{"compound": "hexagonal BaPdAs", "space_group": "No. 187", "method": "r²SCAN+rVV10", "elastic constant (C11) [GPa]": 121, "elastic constant (C12) [GPa]": 73.5, "elastic constant (C13) [GPa]": 36.5, "elastic constant (C33) [GPa]": 96.3, "elastic constant (C44) [GPa]": 26.7}